We ran ωB97X-D3(BJ) on gaseous Ru(NH2)(hfac)(CO)2⁺ (doublet, cation of: amidodicarbonyl(hexafluoroacetylacetonato)ruthenium) and found that its Ru–N distance is 1.929 Å, its shortest central atom–ligand distance d(Ru–O) is 2.011 Å, its longest Ru–O distance from the central atom to a ligand is 2.026 Å, its shortest central atom–ligand distance d(Ru–C) is 1.862 Å, its longest Ru–C distance from the central atom to a ligand is 1.941 Å and its C–Ru–C angle is 88 °.